Au4ZnAl2 intermetallic [Pbam, No. 55] by r²SCAN → ε″ (interband, 3 eV) 11, ε″ (interband, 5 eV) 4.3
Ca2F8Si [C2/m, No. 12] by r²SCAN → splitting of the top two valence bands 0.01 eV
EuRhIn2 [Cmcm] by r²SCAN → Fermi-level density of states 0.71 per eV per atom
strontium palladium gallium germanide Sr2Pd3Ga4Ge [P-4m2, No. 115] by r²SCAN → worst-axis resistivity scaling figure of merit ρ_0 × λ 55.5 ×10⁻¹⁶ Ω m²
CrRh2Cu [P4/mmm] by r²SCAN → shear modulus μ 88.9 GPa, Young's modulus 233 GPa, Poisson's ratio 0.31, density ρ 10.2 g/cm^3, bulk modulus (K) 202 GPa, elastic anisotropy (universal index) 1.2
CCsO [I4/mmm, No. 139] by r2SCAN shifted to the HSE06 gap → n_∞ 1.78, optical dielectric constant 3.18, refractive index n (λ = 589 nm) 1.83, Δn(λ → ∞) 0.308, optical birefringence at 589 nm 0.335, Abbe number V_d 24
ScPdZn2 intermetallic [Fm-3m, No. 225] by r²SCAN → V/N 15.4 Å3/atom
La5SiTe4 [I4/m, No. 87] by r2SCAN+rVV10 → mean atoms-in-molecules (AIM) basin volume for La 24.6 Å³, mean atoms-in-molecules (AIM) basin volume for Si 38.5 Å³, mean atoms-in-molecules (AIM) basin volume for Te 42.5 Å³
tin iridium oxide SnIrO4 [Cmmm, No. 65] by r²SCAN → V/N 11.5 Å3/atom
SrUZrS6 [P-31c] by r2SCAN+rVV10 → E above hull 108 meV atom⁻¹, energy of cohesion 5.30 eV per atom, density ρ 4.26 g/cm^3, SOC-corrected formation energy -1.725 eV per atom
francium copper hafnium selenide Fr2Cu2HfSe4 [C222, No. 21] by r2SCAN+rVV10 → mean atoms-in-molecules (AIM) basin volume for Fr 39.0 Å³, mean atoms-in-molecules (AIM) basin volume for Cu 15.7 Å³, mean atoms-in-molecules (AIM) basin volume for Hf 14.7 Å³, mean atoms-in-molecules (AIM) basin volume for Se 33.5 Å³
potassium calcium magnesium bromide K2CaMgBr6 [P21/c, No. 14] by r2SCAN+rVV10 → calculated minimum direct band gap 5.20 eV
Cr2Na2S6Sb [C2/m, No. 12] by HSE → calculated VBM–CBM gap 0.63 eV
PRu2SiY [I4mm, No. 107] by r²SCAN → stiffness coefficient c11 328 GPa, stiffness coefficient c12 131 GPa, stiffness coefficient c13 95.8 GPa, stiffness coefficient c33 264 GPa, stiffness coefficient c44 98.6 GPa, stiffness coefficient c66 147 GPa
Br9C2Er5 [P21/c, No. 14] by r2SCAN+rVV10 → hole effective mass at 8 degrees from the direction perpendicular to the ab plane 7.5 m_0, b-axis hole effective mass 24 m_0, hole eff. mass (8° from a) 27 m_0
zirconium molybdenum germanide ZrMoGe [Pnma, No. 62] by r²SCAN → shear modulus μ 96.5 GPa, Young's modulus 245 GPa, Poisson's ratio 0.27, density ρ 8.23 g/cm^3, bulk modulus (K) 178 GPa, elastic anisotropy (universal index) 0.50
silver gold phosphide AgAuP4 [Cmmm, No. 65] by r²SCAN → real part of the relative permittivity at 633 nm -1.2, imaginary permittivity ε″ at 633 nm 11
lead iron chloride PbFeCl5 [C2/c, No. 15] by r2SCAN+U+rVV10 → net spin moment 0.00 μ_B/atom
calcium yttrium nickel germanide CaYNi2Ge4 [Amm2, No. 38] by r²SCAN (remark: metallic, and in good metals electrons carry most of the heat) → Pugh's ratio B/G 2.03, speed of longitudinal sound waves 5.07 km/s, transverse sound velocity 2.76 km/s, Debye-averaged speed of sound 3.08 km/s, characteristic Debye temperature Θ 351 K, amorphous limit of the lattice thermal conductivity 0.86 W/(m·K)
potassium vanadium telluride K2VTe3 [P-1, No. 2] by r2SCAN+rVV10 → effective hole mass along a direction tilted 15° from the normal to the b–c plane 3.6 m_0, hole mass along an axis tilted 14° from [011] 6.6 m_0, effective mass of holes at 20° to the ac-plane normal 11 m_0
BaGeO2S [Cmcm] by r²SCAN → density ρ 4.51 g/cm^3
scandium selenide ScSe2 [P-1, No. 2] by r2SCAN+rVV10 → valence-band density-of-states effective mass 0.97 m_0, hole effective density of states (Nv) at 300 K 2.4e+19 per cm³, splitting of the top two valence bands 0.39 eV
Ni6IrCu intermetallic [P4/mmm, No. 123] by r²SCAN → shear modulus μ 102 GPa, Young's modulus 265 GPa, Poisson's ratio 0.30, density ρ 11.3 g/cm^3, bulk modulus (K) 221 GPa, elastic anisotropy (universal index) 0.91
EuAuSn intermetallic [Imm2, No. 44] by r²SCAN → number of 5s electrons per tin atom in filled states 1.4, centre of gravity of the occupied Sn 5s states with respect to the Fermi energy -7.68 eV, number of 5p electrons per tin atom in filled states 2.9, centre of gravity of the occupied Sn 5p states with respect to the Fermi energy -2.68 eV